Q: What does r2SCAN meta-GGA give for Ta3GaSi (Pmc2_1)?
A: The net magnetic moment μ is 0.0 μB per atom.

Task: estimate the r²SCAN+rVV10 result for HgGa4As4S (R3m).
Answer: hole effective mass in the heaviest direction 1.15 mₑ, vertical energy spacing from the valence band edge to the next band below 0.00 eV, smallest energy separation to the next band among states near the valence band maximum 0.00 eV and energy separation between the VBM and the opposite-spin valence band edge 0.00 eV

Task: estimate the Boltzmann equation in r²SCAN+rVV10 result for AgInTe2 (I-42d).
Answer: r2SCAN Boltzmann-transport lattice thermal conductivity anisotropy (highest/lowest direction) at 300 K 1.09, smallest principal value of the lattice thermal conductivity tensor at 300 K from the Boltzmann transport equation with r²SCAN 1.54 W/(m·K), r2SCAN+vdW average phonon linewidth-to-frequency ratio at 300 K 5.0 % and r2SCAN BTE lattice thermal conductivity at 300 K, averaged over x, y and z 1.58 W/(m·K)
Measurements on it find a thermal conductivity of 1.55 W/(m K) (chalcopyrite).

Q: What does r2SCAN meta-GGA give for Y3C2 (P-3m1)?
A: The phonon-limited electrical resistivity at 300 K in the lowest-resistivity direction is 29.47 micro-ohm cm.

Task: estimate the r2SCAN meta-GGA result for the NaInS2(10-17) surface (R-3m).
Answer: specific surface energy 0.4 J/m2

Task: estimate the r²SCAN+U result for CaV4O6 (P21/m).
Answer: formation energy -2.5 eV/atom

Q: What does Ziman's formula (on r²SCAN's electron-phonon coupling, with PBEsol's spin-orbit correction) give for ScHfRh2 (Fm-3m)?
A: The phonon-limited (1/ρ)(dρ/dT) at T = 300 K is 0.350 % per K.

Q: What does perturbation theory (r²SCAN) give for TlSeS2 (P1)?
A: The ε∞ (AMSET input) is 7.4.

Q: What does r2SCAN meta-GGA give for Y2NiGe (P2_1/m)?
A: The ρ_calc is 5.90 g/cc, the formation energy with respect to competing phases is 35 meV atom⁻¹, the cohesive energy (E_coh) is 4.92 eV/atom and the Fermi-level density of states is 0.26 per eV per atom.

Q: What does r²SCAN+rVV10 give for Ag2BeSnSe4 (I-4)?
A: The ρ_calc is 5.68 g/cc, the formation energy with respect to competing phases is 15 meV atom⁻¹ and the cohesive energy (E_coh) is 3.50 eV/atom.

Task: estimate the Boltzmann equation in the hybrid HSE06, with Mg's mass set to 118.7 result for chalcopyrite MgSnP2 (temperature: 300, mass of: Mg, mass: 118.7).
Answer: average lattice thermal conductivity at 300 K from the Boltzmann transport equation (HSE06, mass of one element changed) 25.05 W/(m·K), maximum directional κ_lat at T = 300 K from the phonon BTE with HSE06 force constants and an artificial mass for one element 26.70 W/(m·K), HSE06 Boltzmann-transport lattice thermal conductivity κl along the poorest-conducting direction at 300 K after mass substitution on one element 24.23 W/(m·K), κL,max/κL,min at 300 K (HSE06 phonon BTE, mass of one element altered) 1.10, average κL without isotope scattering at 300 K (HSE06 BTE, one element's mass modified) 27.83 W/(m·K) and HSE06-BTE average phonon linewidth normalized by frequency at 300 K with mass substitution on one element 0.38 %

Q: What does r2SCAN meta-GGA give for Cu4Au3Al (P4/mmm)?
A: The average volume per atom is 14 Å3/atom.

Task: estimate the r2SCAN meta-GGA result for the B2 RhZn(210) surface.
Answer: specific surface energy 2.1 J/m2

Q: What does r²SCAN+rVV10 give for Mg7Au2In (I4/mmm)?
A: The modulus of rigidity is 29 GPa and the Young's modulus is 74 GPa.

Task: estimate the GW (G0W0@r²SCAN) result for tetrasodium silicate (Na4SiO4) (P-1).
Answer: calculated bandgap energy 6.7 eV

Q: What does Boltzmann equation in r²SCAN+U give for MgNiSiO4 (Pnma)?
A: The relative contribution of phonon coherences to the lattice thermal conductivity at 300 K (BTE, r2SCAN+U) is 4.00 % and the average phonon linewidth-to-frequency ratio at 300 K from the Boltzmann transport equation with r2SCAN+U is 1.30 %.